First-principles data

Formula, System, Theory, Remark, Core-level Ga 2p binding-energy shift (relative to its element's mean in the defect-free film) [eV]
amorphous InGaZnO4 of low density (4.75 g/cm³), "Ga atom (neighbours O at 1.83, 1.84 and 1.84 Å; H at 1.60 Å; nearest metal Zn at 2.94 Å; 1.6 Å from the defect) at an O vacancy holding one H (charge -1; as H on metal; the missing O was bonded to 1 Ga and 3 Zn; nearest metals Ga at 1.7 Å, Zn at 1.8 Å, Zn at 2.1 Å, Ga at 3.7 Å and In at 3.7 Å)", LAK ΔSCF on r2SCAN geometries, "not checked against measurements; a learned potential made the glass; it may ionize in a larger cell; metals trap two of the electrons, and in HSE06 such forms are almost never as stable as charge +1; without the cell's charged background, about 0.2 eV higher per unit of positive charge", 0.07